First-principles data

At the HSEsol level, the (0 1 0) surface of GeHfO7Sc2 [No. 8] (thickness t = 13.2 Å) shows an ionization potential (IP) of 7.80 eV.